Computed values

When BaAl6Ge2 (P4/mmm) (wavelength: 354, thickness: 10) is calculated with DFT-r2SCAN, the least plasma energy over polarisations is 3.38 eV, the reflectance at 354 nm is 76 %, the plasmonic quality −ε1/ε2 at 354 nm is 1.15, the lightness L* is 82, the redness a* is 5 and the yellowness b* is -4.
We ran DFT-r2SCAN on intermetallic Li2MgIn (No. 216) and found that its least plasma energy over polarisations is 6.28 eV, its share of sunlight that a flat surface absorbs is 33 %, its plasmonic quality −ε1/ε2 at 250 nm is 2.08, its reflectance at 250 nm is 72 %, its transmittance of daylight through a film 10 nm thick is 23 % and its contrast of the reflectance between polarisations at 250 nm is 0 points.
When zirconium chloride (ZrCl3) (No. 193) (wavelength: 633, thickness: 10) is calculated with DFT-r2SCAN, the least plasma energy over polarisations is 0.05 eV, the width of the clear window above the lowest plasmon is 2.43 eV, the reflectance at 633 nm is 36 %, the plasmonic quality −ε1/ε2 at 633 nm is 0.00, the lightness L* is 59 and the redness a* is 6.
When tantalum tungsten telluride (TaW2Te6) (No. 8) (wavelength: 633, thickness: 10) is calculated with DFT-r2SCAN, the least plasma energy over polarisations is 0.42 eV, the width of the clear window above the lowest plasmon is 0.33 eV, the reflectance at 633 nm is 41 %, the plasmonic quality −ε1/ε2 at 633 nm is 0.00, the lightness L* is 72 and the redness a* is -4.
We ran r2SCAN+D4 on HfAsTe (No. 71) (wavelength: 633, thickness: 10) and found that its least plasma energy over polarisations is 1.26 eV, its reflectance at 633 nm is 42 %, its plasmonic quality −ε1/ε2 at 633 nm is 0.00, its lightness L* is 71, its redness a* is -1 and its yellowness b* is 4.
We ran r2SCAN+rVV10 on CsCl-type CaTl (Pm-3m) (wavelength: 633, thickness: 10) and found that its least plasma energy over polarisations is 6.73 eV, its reflectance at 633 nm is 79 %, its plasmonic quality −ε1/ε2 at 633 nm is 1.92, its lightness L* is 85, its redness a* is 4 and its yellowness b* is 19.
We ran r2SCAN+rVV10 on RbWO2F2 (No. 123) and found that its least plasma energy over polarisations is 0.14 eV, its share of sunlight that a flat surface absorbs is 53 %, its plasmonic quality −ε1/ε2 at 633 nm is 0.50 and its reflectance at 633 nm is 58 %.
We ran DFT-PBEsol on NiAs-type RhTe (wavelength: 633, thickness: 10) and found that its least plasma energy over polarisations is 5.49 eV.
When lithium copper aluminum phosphide (Li4Cu3AlP4) (No. 215) is calculated with DFT-r2SCAN, the least plasma energy over polarisations is 3.83 eV, the share of sunlight that a flat surface absorbs is 52 %, the plasmonic quality −ε1/ε2 at 633 nm is 0.00, the reflectance at 633 nm is 4 %, the transmittance of daylight through a film 10 nm thick is 90 % and the contrast of the reflectance between polarisations at 633 nm is 0 points.
When barium germanide (Ba8Ge) (No. 225) is calculated with DFT-r2SCAN, the least plasma energy over polarisations is 1.47 eV, the share of sunlight that a flat surface absorbs is 51 %, the plasmonic quality −ε1/ε2 at 633 nm is 0.00, the reflectance at 633 nm is 42 %, the transmittance of daylight through a film 10 nm thick is 41 % and the contrast of the reflectance between polarisations at 633 nm is 0 points.
We ran DFT-r2SCAN on potassium iridium oxide (KIrO3) (No. 221) and found that its least plasma energy over polarisations is 4.63 eV, its share of sunlight that a flat surface absorbs is 49 % and its share of daylight that a film 20 nm thick passes is 23 %.
We ran DFT-r2SCAN on intermetallic NaSn2 (No. 191) and found that its least plasma energy over polarisations is 3.98 eV, its share of sunlight that a flat surface absorbs is 27 %, its plasmonic quality −ε1/ε2 at 555 nm is 0.61, its reflectance at 555 nm is 76 %, its transmittance of daylight through a film 10 nm thick is 16 % and its contrast of the reflectance between polarisations at 555 nm is 26 points.
When barium thallium germanide (BaTl3Ge) (No. 107) (wavelength: 532, thickness: 10) is calculated with DFT-PBEsol, the least plasma energy over polarisations is 2.26 eV, the reflectance at 532 nm is 67 %, the plasmonic quality −ε1/ε2 at 532 nm is 0.62, the lightness L* is 84, the redness a* is -3 and the yellowness b* is 4.
We ran r2SCAN+rVV10 on yttrium tin germanide (Y3Sn2Ge3) (No. 63) (wavelength: 633, thickness: 10) and found that its least plasma energy over polarisations is 1.44 eV, its reflectance at 633 nm is 51 %, its plasmonic quality −ε1/ε2 at 633 nm is 0.00, its lightness L* is 75, its redness a* is 3 and its yellowness b* is -1.
When intermetallic PtCu4Zn2 (No. 71) (wavelength: 800, thickness: 10) is calculated with DFT-PBEsol, the least plasma energy over polarisations is 7.05 eV, the ratio of the second-greatest to the greatest of the three principal plasma energies is 0.92, the reflectance at 800 nm is 84 %, the plasmonic quality −ε1/ε2 at 800 nm is 2.13, the lightness L* is 84 and the redness a* is 0.00.
We ran DFT-PBEsol on intermetallic Pd2CdIn2 (No. 164) (wavelength: 633, thickness: 10) and found that its least plasma energy over polarisations is 6.30 eV, its reflectance at 633 nm is 60 %, its plasmonic quality −ε1/ε2 at 633 nm is 0.34, its lightness L* is 79, its redness a* is 4 and its yellowness b* is 2.
When AgBaO2 (P4/mmm) is calculated with r2SCAN+rVV10, the least plasma energy over polarisations is 0.43 eV, the share of sunlight that a flat surface absorbs is 55 %, the plasmonic quality −ε1/ε2 at 633 nm is 0.00 and the reflectance at 633 nm is 43 %.
We ran r2SCAN+rVV10 on intermetallic BaMg2Sn2 (No. 129) (wavelength: 633, thickness: 10) and found that its least plasma energy over polarisations is 0.50 eV, its ratio of the second-greatest to the greatest of the three principal plasma energies is 1, its reflectance at 633 nm is 42 %, its plasmonic quality −ε1/ε2 at 633 nm is 0.00, its lightness L* is 75 and its redness a* is -3.
We ran DFT-r2SCAN on strontium platinum antimonide (SrPtSb) (No. 187) and found that its least plasma energy over polarisations is 2.85 eV, its share of sunlight that a flat surface absorbs is 51 % and its transmittance of daylight through a film 200 nm thick is 0.0 %.
We ran DFT-r2SCAN on intermetallic Li3RaHg2 (No. 191) and found that its least plasma energy over polarisations is 4.25 eV, its share of sunlight that a flat surface absorbs is 26 %, its plasmonic quality −ε1/ε2 at 555 nm is 1.81, its reflectance at 555 nm is 76 %, its transmittance of daylight through a film 10 nm thick is 46 % and its contrast of the reflectance between polarisations at 555 nm is 11 points.
We ran DFT-PBEsol on intermetallic CaMgCd4 (No. 216) (wavelength: 300, thickness: 10) and found that its least plasma energy over polarisations is 5.87 eV, its reflectance at 300 nm is 61 %, its plasmonic quality −ε1/ε2 at 300 nm is 1.24, its lightness L* is 93, its redness a* is -1 and its yellowness b* is 1.
We ran DFT-r2SCAN on barium niobium oxide (BaNb3O7) (No. 119) and found that its least plasma energy over polarisations is 0.32 eV, its share of sunlight that a flat surface absorbs is 45 % and its transmittance of daylight through a film 200 nm thick is 3 %.
When intermetallic Ca3PbSn2 (No. 63) is calculated with DFT-r2SCAN, the least plasma energy over polarisations is 2.27 eV, the share of sunlight that a flat surface absorbs is 57 %, the plasmonic quality −ε1/ε2 at 555 nm is 0.00, the reflectance at 555 nm is 47 %, the transmittance of daylight through a film 10 nm thick is 23 % and the contrast of the reflectance between polarisations at 555 nm is 27 points.
When intermetallic BaMg4Cd4 (No. 139) (wavelength: 800, thickness: 10) is calculated with DFT-PBEsol, the least plasma energy over polarisations is 4.44 eV, the reflectance at 800 nm is 79 %, the plasmonic quality −ε1/ε2 at 800 nm is 1.11, the lightness L* is 89, the redness a* is 0.00 and the yellowness b* is 2.
We ran r2SCAN+rVV10 on LuCCl (No. 12) and found that its least plasma energy over polarisations is 0.41 eV, its share of sunlight that a flat surface absorbs is 51 %, its plasmonic quality −ε1/ε2 at 633 nm is 0.00 and its reflectance at 633 nm is 39 %.
When lithium copper sulfide (LiCuS4) (No. 14) is calculated with DFT-r2SCAN, the least plasma energy over polarisations is 3.13 eV, the share of sunlight that a flat surface absorbs is 56 %, the plasmonic quality −ε1/ε2 at 633 nm is 0.19, the reflectance at 633 nm is 23 %, the transmittance of daylight through a film 10 nm thick is 85 % and the contrast of the reflectance between polarisations at 633 nm is 18 points.
We ran DFT-PBEsol on lithium copper antimonide (LiCuSb) (No. 216) (wavelength: 555, thickness: 10) and found that its least plasma energy over polarisations is 6.70 eV, its ratio of the second-greatest to the greatest of the three principal plasma energies is 1, its width of the clear window above the lowest plasmon is 0.47 eV, its reflectance at 555 nm is 63 %, its plasmonic quality −ε1/ε2 at 555 nm is 1.83 and its lightness L* is 79.
When Hf3ZrCN3 (No. 221) is calculated with DFT-r2SCAN, the least plasma energy over polarisations is 7.43 eV, the share of sunlight that a flat surface absorbs is 20 %, the plasmonic quality −ε1/ε2 at 800 nm is 5.17, the reflectance at 800 nm is 92 %, the transmittance of daylight through a film 10 nm thick is 69 % and the contrast of the reflectance between polarisations at 800 nm is 0 points.
We ran DFT-r2SCAN on SnBiPo (No. 129) (wavelength: 250, thickness: 10) and found that its least plasma energy over polarisations is 5.15 eV, its ratio of the second-greatest to the greatest of the three principal plasma energies is 0.58, its reflectance at 250 nm is 57 %, its plasmonic quality −ε1/ε2 at 250 nm is 1.53, its lightness L* is 94 and its redness a* is 0.00.
We ran DFT-PBE on intermetallic Sr6PdPt (No. 149) (wavelength: 633, thickness: 10) and found that its least plasma energy over polarisations is 1.67 eV, its reflectance at 633 nm is 60 %, its plasmonic quality −ε1/ε2 at 633 nm is 0.86, its lightness L* is 79, its redness a* is -1 and its yellowness b* is 15.
We ran DFT-r2SCAN on calcium tungsten oxide (CaW2O6) (No. 31) and found that its least plasma energy over polarisations is 5.22 eV, its share of sunlight that a flat surface absorbs is 28 %, its plasmonic quality −ε1/ε2 at 633 nm is 5.44, its reflectance at 633 nm is 85 %, its transmittance of daylight through a film 10 nm thick is 94 % and its contrast of the reflectance between polarisations at 633 nm is 3 points.
When intermetallic AuZnAl (No. 216) is calculated with DFT-r2SCAN, the least plasma energy over polarisations is 8.78 eV, the share of sunlight that a flat surface absorbs is 16 %, the plasmonic quality −ε1/ε2 at 633 nm is 4.11, the reflectance at 633 nm is 90 %, the transmittance of daylight through a film 10 nm thick is 47 % and the contrast of the reflectance between polarisations at 633 nm is 0 points.